Computed values

model SiOCH: methylated a-SiO$_2$, 2.8 Si-CH$_3$ nm⁻², 1.4 OH nm⁻², reaction [C3H8Si]H* + RuO4 → [C3H8Si]ORuO2(OH)* at a full inhibitor layer of (dimethylamino)trimethylsilane (bound by SiMe3(NMe2) + H* → SiC3H9* + C2H7N; 0.7 per nm²), in-plane cell area 1.45 nm², pressure of the gas 10 Pa; transition-state theory on r²SCAN+rVV10 (remark: not checked against measurements; an unconfirmed saddle; one patch of a glass that a learned potential made; the slab may have a lower form; with estimated vibrations); Arrhenius activation energy of the surface reaction starting from the adsorbed state at 250 °C 1.24 eV; log10(A / s⁻¹) for the reaction from the adsorbed state at 250 °C 11.7; log10(k/s⁻¹) from the adsorbed state at 250 °C -0.2; lg(k$_{rev}$/s⁻¹), T = 250 °C -1.1; log10 of the forward rate per site in s⁻¹ at 250 °C, ignoring the reverse reaction -6.7
clean W(110), one impact of a neutral 25 eV Ar atom, normal incidence, aimed 0.1 Å from the topmost W atom, impact parameters 0.10 Å to top-layer W and 1.48 Å to W lying 2.1 Å below the top, slab temperature 0 K, depth measured from the topmost host atom (negative above it); r²SCAN molecular dynamics (remark: one trajectory, not a mean); potential energy gain after 39.4 fs 2.73 eV; potential energy gain after 48 fs 3.54 eV; potential energy gain after 56.4 fs 6.07 eV; potential energy gain after 64.7 fs 7.19 eV; potential energy gain after 109.7 fs 8.77 eV; potential energy gain after 319.7 fs 5.38 eV
electron-attachment-induced cleavage of vapor-phase MoF$_2$Cl into neutral MoF$_2$ and the atomic chlorine anion; ωB97M-V//ωB97X-D3(BJ) (remark: not checked against measurements); thermochemical threshold at 0 K 0.58 eV
reaction SiO* → O* + Si* on Si-terminated MnP-type RhSi(011) (axes b < a < c); harmonic transition-state theory on rev-vdW-DF2 (remark: this method missed its lab check on barriers); log10 of the forward rate constant in s⁻¹ at 200 °C -0.1; log10 of the forward rate constant in s⁻¹ at 300 °C 2.3; log10 of the forward rate constant in s⁻¹ at 400 °C 3.9; 300 °C reverse rate constant per site at unit coverages, log10(k/s⁻¹) 12.9; log₁₀ of the surface reaction probability per collision from the gas phase at 300 °C 0.0
non-crystalline In-Zn oxide of metal composition In:Zn = 1:3, O atom (bonded to 1 In and 3 Zn at 1.91 to 2.24 Å), melt-quench model no. 3, without defects; r2SCAN meta-GGA (remark: such values missed their lab check; a learned potential made the glass); electric quadrupole coupling constant C_Q of the O-17 nucleus 2.12 MHz; EFG tensor asymmetry 0.63
Pd single atom on free-standing 1L h-BN with a four-atom vacancy cluster (one N plus three neighbours) terminated by 6 H, one per rim atom, at its adsorption site; r²SCAN+rVV10 (remark: this method missed its lab check); vertical distance from the sheet midplane 1.96 Å
gas-phase conversion of GeCl$_4$ to GeCl$_3$OCH$_3$ via protonolysis by CH$_3$OH with release of HCl; transition-state theory with Eckart tunneling on CCSD(T)//ωB97X-D3(BJ) (remark: the same calculation in ωB97M-V missed its lab check on rates; its basis overbinds saddles with such heavy atoms, so the barrier is probably too low); log10 of the high-pressure-limit rate constant (cm³ molecule⁻¹ s⁻¹) at 100 °C -24.3; log10 of the high-pressure-limit rate constant (cm³ molecule⁻¹ s⁻¹) at 200 °C -22.1; log10 of the high-pressure-limit rate constant (cm³ molecule⁻¹ s⁻¹) at 300 °C -20.6; log10 of the high-pressure-limit rate constant (cm³ molecule⁻¹ s⁻¹) at 400 °C -19.6
AlAs [F$\bar{4}$3m, #216], shear displacement of 1/6[11$\bar{2}$] across the (111) slip plane, glide set, n = 10×10²⁰ cm⁻³; PBEsol on r²SCAN geometries (remark: not checked against measurements); unstable stacking energy, atoms relaxed only perpendicular to the fault plane 1278 mJ/m²; generalized stacking fault energy (GSFE) at the end of the slip path, relaxed only normal to the fault plane 45.2 mJ/m²
B3 AlP, indium substituting for aluminum (In$_{\mathrm{Al}}$), uncharged; HSE06 (partly with r²SCAN force constants) + T-matrix and Boltzmann transport (remark: the same calculation in r2SCAN missed its lab check); lattice thermal conductivity at room temperature for a defect concentration of 1 × 10¹⁷ cm⁻³ 105 W/mK; lattice component of the thermal conductivity at room temperature with 1 × 10¹⁸ defects per cm³ 99.9 W/mK; κ$_{lat}$(300 K) at a defect concentration of 1×10¹⁹ cm⁻³ 82.2 W/mK; κ$_L$ at room temperature with 1 × 10²⁰ defects/cm³ 47.1 W/mK; κ$_L$ at room temperature with 1 × 10²¹ defects/cm³ 16.4 W/mK
non-crystalline In-Ga oxide of metal composition In:Ga = 1:1, O atom (bonded to 3 In and 1 Ga; 3.82 Å from the defect) at interstitial H (charge +1; as a hydroxyl; nearest metals In at 2.6 Å, Ga at 2.8 Å, In at 2.8 Å, Ga at 3.0 Å and Ga at 3.0 Å); r2SCAN meta-GGA (remark: such values missed their lab check; a learned potential made the glass; the sign means little, as η is near 1); electric quadrupole coupling constant C_Q of the O-17 nucleus 2.40 MHz; EFG tensor asymmetry 0.93
monoclinic Ga$_2$O$_3$, vacancy–nitrogen complex (V$_{\mathrm{Ga}}$–N$_{\mathrm{O}}$), charge +3, spin 1/2, on the Ga site with 4 O at a mean 1.84 Å and the O site with 3 Ga at a mean 1.91 Å, about Cs symmetry, nucleus: O with 3 Ga at 1.86 to 1.92 Å, 3.89 Å from the atom with the most spin; r²SCAN on HSE06 geometries (remark: in a test radical the isotropic part was over 25% off the all-electron value); ¹⁷O hyperfine coupling (A$_{xx}$ + A$_{yy}$ + A$_{zz}$)/3 -10.1 MHz; ¹⁷O dipolar hyperfine coupling T (A∥ = a$_{iso}$ + 2T) -1.70 MHz
clean (010)-oriented NiSi surface (Pnma convention, b shorter than a and c), surface Si atom (bonded to 4 Ni and Si, and to C of the adsorbate; 0.2 Å above the adsorbate-free surface's top heavy atom) beside intact adsorbed acetone, θ = 0.89 nm⁻²; r²SCAN+rVV10 (remark: the thin slab distorts; the surface is metastable, as it has a lower form); shortest Si-Ni bond distance 2.31 Å; largest bond length d(Si–Ni) 2.45 Å; length of the Si–Si bond 2.46 Å; Si–C bond length to the adsorbate 2.00 Å
cleavage of the Ga–Sb bond by HBr in water for the Ga(OH)$_2$(H$_2$O)-SbH$_2$ cluster model of GaSb, extra explicit H2O: 3, etchant: 1 mol/L, preassociated, pathway: direct, no adduct; ωB97M-V/SMD//B3LYP-D4 (remark: this method missed its lab check; includes the metal's uptake of water; the metal may hold too few waters); relative electronic energy of the pre-reactive complex (separated reactants set to zero) -97.3 kJ/mol; electronic energy of the first transition state relative to the separated reactants (H transfer) 22.8 kJ/mol; electronic energy of the intermediate relative to the separated reactants (with the bond whole and no new group other than water on the metal) -28.1 kJ/mol; electronic energy of the second transition state relative to the separated reactants (Ga-Br forms and Ga-Sb breaks) -17.7 kJ/mol; ΔE$_{el}$(separated reactants → product complex) -69.3 kJ/mol
the reaction cyclo[CH(SiI)CHCHCHCH]* → cyclo[CH(Si)CHCHCHCH]* + I* on Si-terminated PtSi(011) (axes b < a < c); rev-vdW-DF2 (remark: this method missed its lab check; the saddle has no imaginary mode on a rigid slab); E$_a$ from the adsorbed reactant 0.45 eV
Nb-substituted 2H-WSe$_2$ (P63/mmc, 2% of W replaced, N_Nb = 3.2×10²⁰ cm⁻³), neutral dopants periodically arranged in the layered bulk, cell fixed to the undoped r2SCAN+rVV10 one, spin-orbit interaction omitted; r²SCAN on r²SCAN+rVV10 geometries (remark: the same calculation in HSE06 missed its lab check); c-axis optical mass m*$_{opt}$ (undoped host, rigid bands, same hole concentration) 0.962 m0; optical mass for E ⊥ c in the rigid-band model of the undoped crystal at matched hole density 0.810 m0
O interstitial in an amorphous In-Zn mixed oxide (In:Zn = 1:1 by moles of metal), at a site where it rests at charge 0 as a peroxide ion, with O bonded to Zn at 2.04 Å, In at 2.21 Å, Zn at 2.27 Å, and O bonded to Zn at 2.07 Å, In at 2.17 Å, Zn at 2.28 Å, Fermi level at the conduction band minimum, against ½O2; r2SCAN meta-GGA (remark: a learned potential made the glass; not checked against measurements, and a related check on crystals missed; a single hole may be bound too weakly; one site in one model); charged-state formation energy (q = -1) 0.12 eV
amorphous In-Ga-Zn-O (In:Ga:Zn = 1:1:2), O atom (bonded to 1 In and 2 Zn; 2.73 Å from the defect) at interstitial H (charge -1; as H on metal; nearest metals Ga at 1.6 Å, Zn at 2.1 Å, Ga at 2.6 Å, Zn at 2.7 Å and Ga at 3.1 Å); HSE06 on r²SCAN geometries (remark: such values missed their lab check; a learned potential made the glass; usually not the lowest form at this charge); electric quadrupole coupling constant C_Q of the O-17 nucleus 5.34 MHz
the reaction N2H4* → NH2NH* + H* on Mo(110) precovered with 1.7 (CH3)3CN per nm², 1.75 nm² cell; optB88-vdW//rev-vdW-DF2 (remark: the same calculation in rev-vdW-DF2 missed its lab check on clean surfaces' barriers; the clean surface's cell may differ in width); transition-state energy relative to that on the clean surface, both referenced to the gas phase 0.03 eV
clean Si(111)-2×2 with adatoms, band of the bend of SiH bonded to four Si (2 modes per cell) at the reacting site after the step PH3(g) → PH2* + H* (at an adatom and the nearest rest atom (bare Si and bare Si)), 1.5 nm² cell; GGA-PBEsol (remark: the product may have lower forms); harmonic vibrational frequency (intensity-weighted average) 539 cm⁻¹
the reaction Al(hfac)(CH3)* → Al(CH3)* + hfac* on Rh(111), hfac: hexafluoroacetylacetonate; harmonic transition-state theory on RPBE//rev-vdW-DF2; log10 of the forward rate constant in s⁻¹ at 200 °C 1.3; log10 of the forward rate constant in s⁻¹ at 300 °C 3.5; log10 of the forward rate constant in s⁻¹ at 400 °C 5.0; 300 °C reverse rate constant per site at unit coverages, log10(k/s⁻¹) 11.0
gas-phase reaction SnI4 → SnI3 + I; a collision-limit estimate on ωB97M-V//PBE0-D3(BJ) (remark: not checked against measurements); log10 k$_∞$ (s⁻¹), upper bound, 200 °C -5.4; log10 k$_∞$ (s⁻¹), upper bound, 300 °C -1.4; log10 k$_∞$ (s⁻¹), upper bound, 400 °C 1.5
TiN(001)/a-HfO$_2$/TiN(001) stack with 5.2 extra O atoms per nm², O atom (bonded to 1 Ti at 1.96 Å and 2 Hf at 2.09 to 2.24 Å; 2.3 Å from the defect's centre; 2.1 Å into the amorphous HfO2 from the electrode's outer plane) at an O vacancy (2.1 Å into the amorphous HfO2 from the electrode's outer plane) in a stack; LAK ΔSCF on r²SCAN geometries (remark: atoms' shifts narrowly missed their lab check; one small model of the interface; the stack has a lower, rebuilt form); O 1s core-level shift relative to the same atom in the defect-free structure 0.43 eV
otherwise H-covered Ge(001)-2×1, with its top layer of Si, band of the bend of SiH bonded to Cl and two Ge (mixed with the wag of SiH2 bonded to two Ge; the lower in wavenumber of 2 such; one mode per cell) at the reacting site before the step Cl* + H* → HCl(g) (with both atoms from the first of two neighbouring top atoms that aren't dimerised (SiH-Cl and SiH-H); each site atom also has an outer H), slab model with a cell area of 2.6 nm²; r²SCAN+rVV10 (remark: not checked against measurements; this method's intensities are noisy on Si and Ge, and weak ones by twofold or more); IR band intensity per simulation cell (electric field along the surface normal) 0.1 km/mol
amorphous InGaZnO$_4$, O atom (bonded to 1 In, 1 Ga and 1 Zn; 3.01 Å from the defect) at interstitial H (charge -1; as H on metal; nearest metals Ga at 1.6 Å, Zn at 1.7 Å, In at 2.9 Å, Zn at 3.0 Å and Zn at 3.5 Å); r2SCAN meta-GGA (remark: such values missed their lab check; a learned potential made the glass; usually not the lowest form at this charge; includes a lasting rearrangement of the glass); electric quadrupole coupling constant C_Q of the O-17 nucleus 5.23 MHz; EFG tensor asymmetry 0.14
Mo at the Rh(111)/α-Al$_2$O$_3$(0001) coincidence interface with Al-terminated α-Al$_2$O$_3$, solute on the most open Rh site, one per 0.75 nm², 3:1 cell match, 30° rotation, Al$_2$O$_3$ strain -2.2% and -2.2%; r2SCAN meta-GGA (remark: not checked against measurements; an idealized interface, with no sites tried inside the Al2O3; the cell's two interfaces act on each other across the thin layer; the host has moments that may be an artifact); solute segregation energy, referenced to a substitutional site in bulk Rh (negative values favour segregation) -0.22 eV
amorphous Al$_2$O$_3$ with 7.2 OH/nm², reaction O-[C3H9Si]* + MoO2Cl2 → O-MoO2Cl* + [C3H9Si]Cl at a full inhibitor layer of chlorotrimethylsilane (bound by SiMe3Cl + H* → SiC3H9* + HCl; 2.7 per nm²), less one molecule per cell,, in-plane cell area 1.11 nm², pressure of the gas 10 Pa; transition-state theory on ωB97M-V//r²SCAN+rVV10 (remark: not checked against measurements; one patch of a glass that a learned potential made; the slab has a lower form; with estimated vibrations); log10(k/s⁻¹) from the adsorbed state at 400 °C 1.0
SnO$_2$ [P4$_2$/mnm, #136], slip along [110] on the (001) plane, interplanar spacing 1.60 Å at the slip plane; LDA on r²SCAN geometries (remark: not checked against measurements; a relaxation didn't converge; the crystal came apart on this path, so it's no barrier to slip); unstable stacking energy, atoms relaxed only perpendicular to the fault plane 4815 mJ/m²
CoSi$_2$ [Fm$\bar{3}$m, #225], migration of the magnesium interstitial; r2SCAN meta-GGA; magnesium Bader net charge in the minimum-energy state 1.63 e; m_Mg, lowest-energy state 0.0 μB; ground-state relaxation volume 11.6 Å3; d$_{min}$(Mg-Si) in the lowest-energy configuration 2.47 Å; d$_{min}$(Mg-Co) in the lowest-energy configuration 2.62 Å
one Cl atom replacing one O atom in amorphous In-Ga oxide (In:Ga atomic ratio 1:5), charge +1, as a chloride ion, with Cl bonded to Ga at 2.39 Å, Ga at 2.40 Å, Ga at 2.41 Å; r2SCAN meta-GGA (remark: a learned potential made the glass); highest harmonic frequency from a partial Hessian of the defect atoms only 316 cm⁻¹; AIM charge q(Cl) of that atom -0.66 e
B20 CoSi [P213], r2SCAN structure; LAK + Boltzmann transport with a constant mean free path (remark: the same calculation in r2SCAN missed its lab check; may not be converged); 295 K Hall concentration (unsigned, from the mean Hall coefficient) 0.213 ×10²² cm⁻³; ratio of Hall mobility to mean free path (in nm) at 295 K 2.25 cm2/V·s
the gas-phase dissociative ionization e⁻ + Al(SiH3)3 → Al(SiH3)2⁺ + SiH3 + 2 e⁻; B2GP-PLYP-D3(BJ)//ωB97X-D3(BJ) (remark: not checked against measurements); thermochemical threshold at 0 K 9.09 eV
gas-phase ion-pair formation e⁻ + NEt3 → CH3CH2N(CH2CH2)CH2CH3⁺ (rearranged) + H⁻ + e⁻, parent molecule: triethylamine; B2GP-PLYP-D3(BJ)//ωB97X-D3(BJ) (remark: not checked against measurements); thermochemical threshold at 0 K 8.03 eV